Computed values

compound	space group	case	method	remark	work function [eV]
La3PAs2	Immm	(001) surface, 12.9 Å film	DFT-PBEsol	-	3.42
orthorhombic BaSr₂Pd₂	Cmc2₁, #36	(100) face, t_film = 6.7 Å	DFT (r2SCAN)	-	2.45
trigonal Hf₄CN₃	P-3m1, #164	(10-10) face, t_film = 13.6 Å	rev-vdW-DF2	-	3.67
monoclinic La₅Ir₂	C2/c, #15	(001) face, t_film = 10.9 Å	MS1	-	2.83
PdNi2Zn3	-	(110) film, about 8 Å thick, with Mn for the outermost Ni	hybrid DFT (HSE06)	-	4.56
Cu3Al	P63/mmc	(10-10) surface, 8.9 Å film	HSE12s	doubtful	4.48
tantalum disulphide (TaS₂)	-	As_S defect in a sheet, doped with 12.5% arsenic	DFT-PBEsol	doubtful: the cells may differ in a second way, such as a distortion that only some of them made, so their differences needn't come from the stated change	5.85
WMo₂O₈	-	W_Mo (q = 0) defect in a sheet, 33-atom simulation cell	AM05	doubtful	5.57